compound; method; d_Ti–H of the adsorbed species [Å]
Ti(N(CH3)2)2 adsorbed on Si/Ti-terminated C54-TiSi2(131) (axes a < b < c); rev-vdW-DF2; 2.13